DFT results

compound	space group	case	theory	remark	result
Ta<sub>4</sub>N<sub>3</sub>	No. 139	Bi<sub>Ta</sub>, vacancy-ordered rock-salt structure, the lowest of the inequivalent sites	PBEsol on r2SCAN geometries	not checked against measurements	solution energy of Bi relative to bulk Bi and bulk Ta 5.81 eV
TaN	No. 187	Cr<sub>Ta</sub>	PBEsol on r2SCAN geometries	not checked against measurements	solution energy of Cr relative to bulk Cr and bulk Ta 2.05 eV
Ti2AlC	P63/mmc	Bi on Al's site	r2SCAN meta-GGA	not checked against measurements	solution energy of Bi relative to bulk Bi and bulk Al -0.10 eV
amorphous phase of Sc<sub>2</sub>O<sub>3</sub>	-	one triplet O2 molecule, at one cell's lowest site, centred 2.32 Å from the nearest atom of the undisturbed glass, closest contact O to Sc 2.38 Å	r2SCAN on r2SCAN+rVV10 geometries	not checked against measurements; a learned potential made the glass; the search can miss sites where the gas takes an electron or reacts; the gas is partly an ion, which semilocal DFT favours; some of the gas's spin passes to the glass	solution energy (relative to the free gas, negative if bound) 0.90 eV
Hf	No. 194	Au<sub>Hf</sub>	optB86b-vdW on r2SCAN geometries	not checked against measurements	heat of solution of Au from bulk gold -0.62 eV
AlRh	No. 221	Li<sub>Rh</sub>, rich limits set by the pure elements or spontaneous vacancies, ignoring other compounds	optB86b-vdW on r2SCAN geometries	not checked against measurements	heat of solution of bulk lithium at the Rh-rich limit 1.49 eV; heat of solution of bulk lithium at the Al-rich limit -0.24 eV
AlRu	No. 221	Ca<sub>Ru</sub>, rich limits set by the pure elements or spontaneous vacancies, ignoring other compounds	PBEsol on r2SCAN geometries	not checked against measurements	heat of solution of bulk calcium at the Ru-rich limit 2.37 eV; heat of solution of bulk calcium at the Al-rich limit 1.11 eV
Zr	P63/mmc	K on Zr's site	RPBE on r2SCAN geometries	not checked against measurements	heat of solution of K from bulk potassium 3.42 eV
ZrC	No. 225	Sn<sub>Zr</sub>	optB86b-vdW on r2SCAN geometries	not checked against measurements	solution energy of Sn relative to bulk Sn and bulk Zr 5.88 eV
VN	P-6m2	Zn on V's site, rich limits set by the pure elements or spontaneous vacancies, ignoring other compounds	PBEsol on r2SCAN geometries	not checked against measurements; a structure wasn't relaxed in its final electronic state	heat of solution of bulk zinc at the V-rich limit 4.86 eV; heat of solution of bulk zinc at the N-rich limit 2.10 eV
AlSc	No. 221	Ar<sub>i</sub>, most stable site, Ar next to 2 Al and 4 Sc, host Al displaced off the lattice sites, Ar taken from Ar gas	r2SCAN meta-GGA	not checked against measurements	heat of solution without zero-point correction 7.50 eV; ZPE-corrected solution energy 7.54 eV
added Mo atom in a-TeO<sub>2</sub>	-	charge 0, mean over cells' lowest sites	r2SCAN meta-GGA	not checked against measurements; a learned potential made the glass	heat of solution relative to bulk Mo -1.87 eV; insertion energy relative to an isolated Mo atom -7.48 eV
extra Sc atom in OSG (SiCOH) with a methyl group on every Si	-	charge 0, mean over cells' lowest sites	r2SCAN+rVV10 on r2SCAN geometries	not checked against measurements; the glass is a bond-switching model	heat of solution relative to bulk Sc 1.21 eV; insertion energy relative to an isolated Sc atom -2.98 eV
excess Rh atom dissolved in P-doped SiO2 glass with P:Si of 1:8	-	charge +3, Fermi level at mid-gap, mean over cells' lowest sites	r2SCAN+rVV10 on r2SCAN geometries	not checked against measurements; the glass is a bond-switching model	heat of solution relative to bulk Rh 9.24 eV; insertion energy relative to an isolated Rh atom 3.45 eV
Mo<sub>2</sub>C	No. 60	Cr<sub>Mo</sub>	RPBE on r2SCAN geometries	not checked against measurements	solution energy of Cr relative to bulk Cr and bulk Mo 0.33 eV
amorphous phase of Na<sub>2</sub>Si<sub>2</sub>O<sub>5</sub>	-	one Ar atom, at one cell's lowest site, centred 3.01 Å from the nearest atom of the undisturbed glass, closest contact Ar to Na 3.04 Å	rev-vdW-DF2 on r2SCAN+rVV10 geometries	not checked against measurements; a learned potential made the glass	solution energy (relative to the free gas, negative if bound) -0.16 eV